First-principles data

rhombohedral AlAu4Cu2Y [R-3m] was studied in r²SCAN, where its G equals 25.7 GPa, its elastic modulus (E) equals 71.6 GPa, its Poisson's ratio σ equals 0.39, its calculated density equals 12.3 g/cm³, its bulk modulus −V(∂P/∂V) equals 107 GPa and its elastic anisotropy index Aᵁ equals 3.7.

tetragonal MnO4SnZn [P4122] was studied in r2SCAN+U, where its G equals 52.3 GPa, its elastic modulus (E) equals 141 GPa, its Poisson's ratio σ equals 0.35, its calculated density equals 5.93 g/cm³, its bulk modulus −V(∂P/∂V) equals 154 GPa and its elastic anisotropy index Aᵁ equals 0.59.

triclinic C15H30O4 [P1] was studied in r2SCAN+rVV10, where its G equals 6.1 GPa, its elastic modulus (E) equals 16.2 GPa, its Poisson's ratio σ equals 0.32, its calculated density equals 1.28 g/cm³, its bulk modulus −V(∂P/∂V) equals 14.7 GPa and its elastic anisotropy index Aᵁ equals 4.4.

monoclinic BMnNiO4 [Pc] was studied in r2SCAN+U, where its G equals 73.8 GPa, its elastic modulus (E) equals 192 GPa, its Poisson's ratio σ equals 0.30, its calculated density equals 4.68 g/cm³, its bulk modulus −V(∂P/∂V) equals 155 GPa and its elastic anisotropy index Aᵁ equals 0.74.

Ti4Co3Cu [Pmmm] was studied in r²SCAN, where its G equals 73.8 GPa, its elastic modulus (E) equals 190 GPa, its Poisson's ratio σ equals 0.29, its calculated density equals 6.58 g/cm³, its bulk modulus −V(∂P/∂V) equals 152 GPa and its elastic anisotropy index Aᵁ equals 0.44.

hexagonal Al3C2O5Sc3 [P63/mmc] was studied in r²SCAN, where its G equals 124 GPa, its elastic modulus (E) equals 306 GPa, its Poisson's ratio σ equals 0.24, its calculated density equals 3.68 g/cm³, its bulk modulus −V(∂P/∂V) equals 195 GPa and its elastic anisotropy index Aᵁ equals 0.04.

As measured, Ga4S7Sn (monoclinic, Pc) has a density of 3.757 g/cm³ (calculated from X-ray cell). orthorhombic Ga4S7Sn [Pmn21] was studied in r²SCAN, where its G equals 19.8 GPa, its elastic modulus (E) equals 47.7 GPa, its Poisson's ratio σ equals 0.20, its calculated density equals 3.62 g/cm³, its bulk modulus −V(∂P/∂V) equals 26.5 GPa and its elastic anisotropy index Aᵁ equals 0.39.

Nb2NiSe4S2 [C2/m] was studied in r2SCAN+rVV10, where its G equals 20.1 GPa, its elastic modulus (E) equals 52.0 GPa, its Poisson's ratio σ equals 0.29, its calculated density equals 5.48 g/cm³, its bulk modulus −V(∂P/∂V) equals 31.7 GPa and its elastic anisotropy index Aᵁ equals 6.0.

monoclinic NPtSr2Zn [P21/m] was studied in r²SCAN, where its G equals 22.6 GPa, its elastic modulus (E) equals 59.9 GPa, its Poisson's ratio σ equals 0.33, its calculated density equals 6.73 g/cm³, its bulk modulus −V(∂P/∂V) equals 55.7 GPa and its elastic anisotropy index Aᵁ equals 0.38.

Within r²SCAN, orthorhombic Pd2PtZn4 [Cmmm] is found to have a G of 43.3 GPa, an elastic modulus (E) of 118 GPa, a Poisson's ratio σ of 0.36, a calculated density of 10.4 g/cm³, a bulk modulus −V(∂P/∂V) of 140 GPa and an elastic anisotropy index Aᵁ of 1.8.

In experiments on As3Ca3Ga (Pnma), the density is 4.02 g/cm³ (orthorhombic, calculated from X-ray cell). orthorhombic As3Ca3Ga [Pnma] was studied in r²SCAN, where its G equals 32.5 GPa, its elastic modulus (E) equals 80.0 GPa, its Poisson's ratio σ equals 0.23, its calculated density equals 4.01 g/cm³, its bulk modulus −V(∂P/∂V) equals 49.2 GPa and its elastic anisotropy index Aᵁ equals 0.11.

Within r²SCAN, CsCl-type GaRh is found to have a G of 77.2 GPa, an elastic modulus (E) of 206 GPa, a Poisson's ratio σ of 0.34, a calculated density of 10.6 g/cm³, a bulk modulus −V(∂P/∂V) of 211 GPa and an elastic anisotropy index Aᵁ of 0.01.

tetragonal MgRu4Si3 [P4/mmm] was studied in r²SCAN, where its G equals 125 GPa, its elastic modulus (E) equals 320 GPa, its Poisson's ratio σ equals 0.28, its calculated density equals 8.38 g/cm³, its bulk modulus −V(∂P/∂V) equals 242 GPa and its elastic anisotropy index Aᵁ equals 0.11.

rhombohedral Ba2FeIr3O12 [R-3m] was studied in r²SCAN, where its G equals 73.1 GPa, its elastic modulus (E) equals 183 GPa, its Poisson's ratio σ equals 0.25, its calculated density equals 7.58 g/cm³, its bulk modulus −V(∂P/∂V) equals 123 GPa and its elastic anisotropy index Aᵁ equals 0.09.

Within r²SCAN, Ni7AlAs2 [I4/mmm] is found to have a G of 71.6 GPa, an elastic modulus (E) of 190 GPa, a Poisson's ratio σ of 0.33, a calculated density of 7.95 g/cm³, a bulk modulus −V(∂P/∂V) of 181 GPa and an elastic anisotropy index Aᵁ of 1.0.

Within r2SCAN+U, SrMgNiF6 [P-31c] is found to have a G of 30.9 GPa, an elastic modulus (E) of 81.7 GPa, a Poisson's ratio σ of 0.32, a calculated density of 3.82 g/cm³, a bulk modulus −V(∂P/∂V) of 75.2 GPa and an elastic anisotropy index Aᵁ of 1.0.

Within r²SCAN, orthorhombic Ir5V [Cmmm] is found to have a G of 224 GPa, an elastic modulus (E) of 555 GPa, a Poisson's ratio σ of 0.24, a calculated density of 20.1 g/cm³, a bulk modulus −V(∂P/∂V) of 355 GPa and an elastic anisotropy index Aᵁ of 0.26.

Within r2SCAN+rVV10, triclinic C10H12CoNO7P [P-1] is found to have a G of 13.8 GPa, an elastic modulus (E) of 35.5 GPa, a Poisson's ratio σ of 0.29, a calculated density of 2.04 g/cm³, a bulk modulus −V(∂P/∂V) of 21.4 GPa and an elastic anisotropy index Aᵁ of 2.9.

Within r²SCAN, Mg2Cu [I4/mcm] is found to have a G of 27.1 GPa, an elastic modulus (E) of 70.7 GPa, a Poisson's ratio σ of 0.31, a calculated density of 3.49 g/cm³, a bulk modulus −V(∂P/∂V) of 60.5 GPa and an elastic anisotropy index Aᵁ of 1.9.

Ba2(C3O3N3)(OCN) [P-1] was studied in r²SCAN, where its G equals 20.0 GPa, its elastic modulus (E) equals 52.7 GPa, its Poisson's ratio σ equals 0.31, its calculated density equals 3.82 g/cm³, its bulk modulus −V(∂P/∂V) equals 42.9 GPa and its elastic anisotropy index Aᵁ equals 2.7.

Within r²SCAN, tetragonal CuGe3La2Pd4 [P-4m2] is found to have a G of 28.1 GPa, an elastic modulus (E) of 78.2 GPa, a Poisson's ratio σ of 0.39, a calculated density of 8.53 g/cm³, a bulk modulus −V(∂P/∂V) of 117 GPa and an elastic anisotropy index Aᵁ of 1.8.

tetragonal BaGaMg2Ru [P4/mmm] was studied in r²SCAN, where its G equals 26.4 GPa, its elastic modulus (E) equals 68.2 GPa, its Poisson's ratio σ equals 0.29, its calculated density equals 4.68 g/cm³, its bulk modulus −V(∂P/∂V) equals 54.5 GPa and its elastic anisotropy index Aᵁ equals 2.7.

Within r²SCAN, C2Ti3Zn MAX phase is found to have a G of 102 GPa, an elastic modulus (E) of 250 GPa, a Poisson's ratio σ of 0.23, a calculated density of 5.14 g/cm³, a bulk modulus −V(∂P/∂V) of 153 GPa and an elastic anisotropy index Aᵁ of 0.45.

triclinic Hf2Mn9Sc [P1] was studied in r²SCAN, where its G equals 64.6 GPa, its elastic modulus (E) equals 148 GPa, its Poisson's ratio σ equals 0.15, its calculated density equals 7.71 g/cm³, its bulk modulus −V(∂P/∂V) equals 69.4 GPa and its elastic anisotropy index Aᵁ equals 0.11.

Within r²SCAN, tetragonal RuScSi2Y [I-4m2] is found to have a G of 54.8 GPa, an elastic modulus (E) of 144 GPa, a Poisson's ratio σ of 0.31, a calculated density of 5.35 g/cm³, a bulk modulus −V(∂P/∂V) of 126 GPa and an elastic anisotropy index Aᵁ of 1.6.

hexagonal Rh3SbY2 [P63/mmc] was studied in r²SCAN, where its G equals 56.7 GPa, its elastic modulus (E) equals 150 GPa, its Poisson's ratio σ equals 0.32, its calculated density equals 8.93 g/cm³, its bulk modulus −V(∂P/∂V) equals 143 GPa and its elastic anisotropy index Aᵁ equals 1.2.

double perovskite La2LiO6Os was studied in r²SCAN, where its G equals 57.3 GPa, its elastic modulus (E) equals 146 GPa, its Poisson's ratio σ equals 0.27, its calculated density equals 7.63 g/cm³, its bulk modulus −V(∂P/∂V) equals 102 GPa and its elastic anisotropy index Aᵁ equals 0.48.

Within r²SCAN, orthorhombic AgGa3Sr4 [Pmm2] is found to have a G of 13.6 GPa, an elastic modulus (E) of 35.7 GPa, a Poisson's ratio σ of 0.31, a calculated density of 4.42 g/cm³, a bulk modulus −V(∂P/∂V) of 30.9 GPa and an elastic anisotropy index Aᵁ of 1.1.

Within r²SCAN, orthorhombic Ca3P3Pd2 [Cmcm] is found to have a G of 42.3 GPa, an elastic modulus (E) of 106 GPa, a Poisson's ratio σ of 0.26, a calculated density of 4.39 g/cm³, a bulk modulus −V(∂P/∂V) of 72.8 GPa and an elastic anisotropy index Aᵁ of 0.15.

cubic BiSnTi6 [Pm-3] was studied in r²SCAN, where its G equals 56.7 GPa, its elastic modulus (E) equals 145 GPa, its Poisson's ratio σ equals 0.28, its calculated density equals 6.89 g/cm³, its bulk modulus −V(∂P/∂V) equals 108 GPa and its elastic anisotropy index Aᵁ equals 0.20.

Within r²SCAN, tetragonal Au2BaInZn [I-4m2] is found to have a G of 13.9 GPa, an elastic modulus (E) of 38.8 GPa, a Poisson's ratio σ of 0.40, a calculated density of 9.57 g/cm³, a bulk modulus −V(∂P/∂V) of 61.5 GPa and an elastic anisotropy index Aᵁ of 1.4.

hexagonal Ni12P7Pr2 [P-6] was studied in r²SCAN, where its G equals 76.9 GPa, its elastic modulus (E) equals 201 GPa, its Poisson's ratio σ equals 0.31, its calculated density equals 7.51 g/cm³, its bulk modulus −V(∂P/∂V) equals 173 GPa and its elastic anisotropy index Aᵁ equals 0.03.